Simulation summary

rev-vdW-DF2 gives the CHC(O)O/Rh(100) adsorption system a d(C_ads–Rh_surf), shortest of 2.04 Å, a d(O_ads–Rh_surf), shortest of 2.08 Å, an intramolecular C–H bond length of the adsorbed species of 1.10 Å, a C-C bond length of the adsorbed species of 1.48 Å and a longest C-O bond length in the adsorbate of 1.40 Å.